Q: What does r2SCAN+SOC give for Bi_Ca× (site 1 of 2) in Ca₂SnBiO₆ [R3] (30-atom supercell, referenced to the pure elements)?
A: The formation energy E_f is 4.29 eV.

Q: What does r²SCAN give for Snᵢ× in InAuNiSn [P3m1] (36-atom supercell, referenced to the pure elements)?
A: The formation energy E_f is 1.21 eV.

Q: What does LDA give for Bi_In× in MgIn₂Bi [P4/mmm] (32-atom supercell, referenced to the pure elements) (remark: doubtful: it includes the strain energy of another functional's geometry)?
A: The formation energy E_f is 0.06 eV.

Task: estimate the TPSS result for Sc_Ir× in Sc₃Ir₃Ge₂Si [P31m] (27-atom supercell, referenced to the pure elements) (remark: doubtful: it includes the strain energy of another functional's geometry).
Answer: formation energy E_f 1.06 eV

Task: estimate the r2SCAN+SOC result for v_Ga× in NbZn₂Ga [P4/mmm] (32-atom supercell, referenced to the pure elements) (remark: doubtful).
Answer: formation energy E_f 2.08 eV

Task: estimate the r²SCAN result for a neutral Al-on-Ti antisite (next to 3 Al, 3 Cu and 6 Ti) in Ti2CuAl3 [P3m1] (24-atom cell, from the pure elements).
Answer: formation energy E_f -0.44 eV

Task: estimate the HSE06 result for Zr_Ga× in ZrRuCoGa [F-43m] (32-atom supercell, referenced to the pure elements) (remark: doubtful: it includes the strain energy of another functional's geometry).
Answer: formation energy E_f 1.29 eV

Q: What does HSE06 give for v_As× (site 1 of 3) in In₄Al₂P₃As₃ [R3] (24-atom supercell, referenced to the pure elements) (remark: doubtful: it includes the strain energy of another functional's geometry)?
A: The formation energy E_f is 2.63 eV.

Q: What does MACE-MPA-0 (machine-learned potential) give for v_In× in InAl₃P₃As [R3m] (32-atom supercell, referenced to the pure elements)?
A: The formation energy E_f is 2.71 eV.

Task: estimate the HSE06 result for Pt_Fe× (next to 6 Ni, 4 Pd and 2 Pt) in Fe₃PtPd₃Ni₅ [Pm] (24-atom supercell, referenced to the pure elements) (remark: doubtful: it includes the strain energy of another functional's geometry).
Answer: formation energy E_f 0.86 eV

Task: estimate the HSE06 result for a neutral H interstitial in YLuGe2O7 [C2] (33-atom cell, from the pure elements) (remark: doubtful: it includes the strain energy of another functional's geometry).
Answer: formation energy E_f 2.78 eV

Q: What does r²SCAN give for Ga_Pt× (11-fold site) in Pt₅GaP [P4/mmm] (28-atom supercell, referenced to the pure elements)?
A: The formation energy E_f is 0.70 eV.

Task: estimate the MACE-MPA-0 (machine-learned potential) result for Hᵢ× in Mo₃ReS₄Se₄ [Pmm2] (24-atom supercell, referenced to the pure elements) (remark: doubtful: it includes the strain energy of another functional's geometry).
Answer: formation energy E_f 0.83 eV

Q: What does r²SCAN give for neutral antisite vanadium on the Ta sublattice in V₂NbTa₂C₅ [R-3m] (40-atom supercell, referenced to the pure elements)?
A: The formation energy E_f is 0.27 eV.

Q: What does PBEsol give for Cᵢ× in WPd₁₂ [Im-3] (in the tungsten-rich limit, using a cell of 26 atoms)?
A: The formation energy E_f is 0.85 eV.

Q: What does PBEsol give for Pt_La× in La₂Pt₄AuSn₃ [P-4m2] (30-atom supercell, referenced to the pure elements)?
A: The formation energy E_f is 3.83 eV.

Task: estimate the PBEsol result for v_C× (site 1 of 6) in Ta₃Nb₂TiC₆ [P1] (24-atom supercell, referenced to the pure elements) (remark: doubtful: it relaxed to a cell whose proportions differ from the given one's by over 8%).
Answer: formation energy E_f 0.41 eV

Q: What does LDA give for v_Pd× in CoPdSi [P4/nmm] (24-atom supercell, referenced to the pure elements) (remark: doubtful: it includes the strain energy of another functional's geometry)?
A: The formation energy E_f is 2.34 eV.

Task: estimate the PET-OMat-S (machine-learned potential) result for Ta_Mo× (site 1 of 7) in Ta₂Mo₁₃ [P-1] (in the molybdenum-rich limit, using a cell of 30 atoms).
Answer: formation energy E_f 0.02 eV

Task: estimate the PBEsol result for v_Pt× (site 1 of 4) in YZr₂Pt₉ [P4/mmm] (24-atom supercell, referenced to the pure elements).
Answer: formation energy E_f 2.08 eV

Q: What does BEEF-vdW give for v_C× in LaCoC [P4₂/mmc] (24-atom supercell, referenced to the pure elements) (remark: doubtful: it includes the strain energy of another functional's geometry)?
A: The formation energy E_f is 1.35 eV.

Task: estimate the PET-OMat-S+D3(BJ) (machine-learned potential) result for v_Br× (next to 1 Sc) in KNa₂ScBr₆ [R3] (40-atom supercell, referenced to the pure elements).
Answer: formation energy E_f 3.14 eV

Q: What does r²SCAN give for Cu_V× in VCu₅Al₂ [Pmmm] (32-atom supercell, referenced to the pure elements)?
A: The formation energy E_f is 0.10 eV.

Task: estimate the HSE06 result for Nᵢ× in TiMoSi [Pnma] (24-atom supercell, referenced to the pure elements) (remark: doubtful: it includes the strain energy of another functional's geometry).
Answer: formation energy E_f 0.18 eV

Task: estimate the mBEEF result for v_Te× (site 3 of 3) in ordered SnSe₀.₂₅Te₀.₇₅ [P2/c] (32-atom supercell, referenced to the pure elements) (remark: doubtful: it includes the strain energy of another functional's geometry).
Answer: formation energy E_f 1.30 eV

Q: What does LDA give for v_As× (site 1 of 2) in Ga₂Al₂PAs₃ [Amm2] (32-atom supercell, referenced to the pure elements) (remark: doubtful: it includes the strain energy of another functional's geometry)?
A: The formation energy E_f is 3.50 eV.

Task: estimate the vdW-DF2 result for v_Th× in ThIr₂Ge₂ [P4/nmm] (40-atom supercell, referenced to the pure elements) (remark: doubtful: it includes the strain energy of another functional's geometry).
Answer: formation energy E_f 2.72 eV

Task: estimate the AM05 result for Mgᵢ× in Mg₂Au₃Ag₄ [C2/m] (36-atom supercell, referenced to the pure elements) (remark: doubtful: it includes the strain energy of another functional's geometry).
Answer: formation energy E_f 1.53 eV

Q: What does r²SCAN give for Gaᵢ× in GaAl₆BN₈ [F-43m] (32-atom supercell, referenced to the pure elements)?
A: The formation energy E_f is 5.23 eV.

Task: estimate the BEEF-vdW result for Oᵢ× in Ta₂Nb [I4/mmm] (in the niobium-rich limit, using a cell of 27 atoms) (remark: doubtful: it includes the strain energy of another functional's geometry).
Answer: formation energy E_f -3.42 eV

Q: What does PET-MAD-S 1.6 (machine-learned potential) give for Al_Hf× in Al₄HfZr₂C₆ [R-3m] (52-atom supercell, referenced to the pure elements)?
A: The formation energy E_f is 3.57 eV.

Q: What does vdW-DF-cx give for S_Se× in Bi₄SeS₂ [R-3m] (28-atom supercell, referenced to the pure elements) (remark: doubtful: it includes the strain energy of another functional's geometry)?
A: The formation energy E_f is -0.12 eV.